Simulation summary

| Compound | Space group | Case | Theory | Remark | ΔE_sub [eV] |
|---|---|---|---|---|---|
| CeRu₂P₂ (cerium ruthenium phosphide) | I4/mmm | S on the P site, 1 in 10 | GGA-PBEsol | - | 0.94 |
| ZrPdSi (zirconium palladium silicide) | Pnma | Mn on the Pd site, 1 in 8 | GGA-PBEsol | - | 1.24 |
| La4PdAg3 | P4/mmm | Pt substituting for Ag (14-fold site), 1 in 12 | r2SCAN+D3(BJ)-ATM+SOC | doubtful: it includes the strain energy of another functional's geometry | -1.89 |
| InAl₅P₄Sb₂ | P3m1 | Ga on the Al site (site 1 of 5), 1 in 15 | r2SCAN+SOC | - | 0.48 |
| Pb4SSe3 | P-1 | Sb substituting for S, 1 in 4 | optB88-vdW | doubtful | 2.26 |
| Cu₂ZnAlSe₄ (copper zinc aluminum selenide) | I4̄2m | Ge on the Al site, 1 in 4 | GGA-PBEsol | - | 1.14 |
| Na2PdH4 | I4/mmm | Fe substituting for Pd, 1 in 4 | r²SCAN | doubtful | 2.04 |
| Hg5O4Br2 | Ibam | Zn substituting for Hg (site 1 of 3), 1 in 20 | DFT-LDA | doubtful: it includes the strain energy of another functional's geometry | -1.66 |